We ran r²SCAN on ordered ZnS<sub>0.25</sub>Se<sub>0.5</sub>Te<sub>0.25</sub> [Cm] and found that its formation energy is -0.8 eV per atom.
We ran HSE06 on MoCu<sub>2</sub>Al [P4mm] (remark: doubtful: it includes the strain energy of another functional's geometry) and found that its formation energy is 0.0 eV per atom.
When Ca<sub>2</sub>AgSn [P4/mmm] is calculated with rev-vdW-DF2 (remark: doubtful: it includes the strain energy of another functional's geometry), the formation energy is -0.5 eV per atom.
When KLi2VO4 [I-42m] is calculated with r2SCAN+rVV10, the formation energy is -2.5 eV per atom.
When Al<sub>4</sub>NP<sub>3</sub> [Amm2] is calculated with PET-MAD-S 1.6 (machine-learned potential), the formation energy is -0.7 eV per atom.
We ran OFR2 on MgMnO2 [P4/mmm] (remark: not the ground state; doubtful: it includes the strain energy of another functional's geometry) and found that its formation energy is -2.1 eV per atom.
We ran HSE06 on HfMoS<sub>2</sub>Te<sub>2</sub> [P-3m1] (remark: doubtful: it includes the strain energy of another functional's geometry) and found that its formation energy is -0.7 eV per atom.
When Au2ZnSiO4 [I-4] is calculated with r2SCAN+D3(BJ) (remark: doubtful: it includes the strain energy of another functional's geometry), the formation energy is -1.3 eV per atom.
When NaAcSeTe [R3m] is calculated with r²SCAN, the formation energy is -1.8 eV per atom.
We ran WC on ordered CuGa<sub>0.5</sub>Al<sub>0.5</sub>Te<sub>2</sub> [I-4] (remark: doubtful: it includes the strain energy of another functional's geometry) and found that its formation energy is -0.2 eV per atom.
When GaAl<sub>2</sub>BN<sub>4</sub> [I-42m] is calculated with PET-OMAD-S (machine-learned potential), the formation energy is -1.1 eV per atom.
When ZrNbAlC [P-3m1] is calculated with TPSS, the formation energy is -0.7 eV per atom.